At the DFT (r2SCAN) level, the MnPd₄H(010) surface in C222 shows a surface energy σ of 1.09 J/m².